With DFT (PBEsol), we obtain for the (100) surface plane of tetragonal hafnium silicon selenide in P4/nmm (9.0 Å film) a work function φ of 4.6 eV.

Calculations on the (110) surface plane of tetragonal NiCoFe₂ in P4/mmm (8.1 Å film) with DFT (LDA) (remark: doubtful: the cells may differ in a second way, such as a distortion that only some of them made, so their differences needn't come from the stated change) yield a work function φ of 5.1 eV.

Calculations on a sheet of ZrTiSn2Se8 in P2/m (1 layer) with DFT (PBE) yield a work function φ of 5.6 eV.

Calculations on the (100) surface plane of orthorhombic NiCo₂Si₆ in Immm (3.8 Å film) with DFT (PBE) yield a work function φ of 4.7 eV.

Calculations on the (101̄0) surface plane of hexagonal titanium monosulphide in P6₃/mmc (5.6 Å film) with DFT (PBE) yield a work function φ of 3.7 eV.

Calculations on the (110) surface plane of fcc nickel monohydride (5.3 Å film) with revPBE yield a work function φ of 4.1 eV.

Calculations on the (100) surface plane of tetragonal AlCuAg in I4mm (14.2 Å film) with PBE+D3(BJ) yield a work function φ of 4.1 eV.

Calculations on the (010) surface plane of orthorhombic Fe₂Sr₃O₅ in Immm (5.7 Å film) with DFT (r2SCAN) yield a work function φ of 2.3 eV.

Calculations on the (001) surface plane of tetragonal Mo₃W₄ in I4/mmm (11.0 Å film) with DFT (r2SCAN) yield a work function φ of 4.1 eV.

Calculations on the (100) surface plane of tetragonal AlCuAg₂ in I4̄m2 (7.7 Å film) with DFT (PBE) yield a work function φ of 4.4 eV.

With PBE+D3(BJ), we obtain for a sheet of NbSnS2Se2 in Cm (2 layers) a work function φ of 5.5 eV.

Calculations on the (110) surface of Li2RhGa in F-43m (8.4 Å film) with DFT (PBEsol) yield a work function φ of 3.7 eV.

With DFT (r2SCAN), we obtain for the (311) surface plane of cubic strontium boride in Pm3̄m (6.3 Å film) a work function φ of 3.6 eV. Experiment gives SrB6 (Pm-3m) a work function of 2.67 eV (Richardson constant 0.14 A/cm2K2).

Calculations on the (001) surface plane of orthorhombic dicalcium cuprate in Immm (12.0 Å film) with DFT (LDA) yield a work function φ of 2.7 eV.

With DFT (PBE), we obtain for the (11-20) surface of PdNiGe in P3m1 (4.1 Å film) a work function φ of 4.6 eV.

With DFT (PBEsol), we obtain for the (0001) surface plane of trigonal Cr₂CN in P3̄m1 (8.1 Å film) (remark: doubtful) a work function φ of 4.2 eV.

With DFT (LDA), we obtain for the (010) surface plane of FeB-type titanium monosilicide (7.2 Å film) a work function φ of 3.9 eV.

Calculations on the (010) surface plane of monoclinic NbTaSe₃ in P2₁/m (3.4 Å film) with RPBE yield a work function φ of 4.5 eV.

Calculations on a film with its surfaces parallel to the (101̄0) planes of MoTaN₂ (about 7 Å thick) with DFT (PBEsol) yield a work function φ of 4.5 eV.

Calculations on the (001) surface plane of orthorhombic MoW in Imma (8.9 Å film) with DFT (PBEsol) yield a work function φ of 4.8 eV.

With DFT (PBEsol), we obtain for a neutral vacant Se site in a sheet of Hf₃S₄Se₂ (27-atom cell) (remark: doubtful: the k-mesh, or the interpolation on it, may be too coarse) a work function φ of 4.9 eV.

With DFT (PBE), we obtain for the (112̄0) surface plane of hcp elemental thallium (10.3 Å film) a work function φ of 3.6 eV. Measurements on Tl (P63/mmc) find a work function of 4.02 eV.

With DFT (PBE), we obtain for the (11-20) surface of PdAu in R-3m (7.1 Å film) a work function φ of 4.9 eV.

With DFT (LDA), we obtain for the (100) surface plane of orthorhombic NiPtSi₂ in Pmn2₁ (3.5 Å film) a work function φ of 5.1 eV.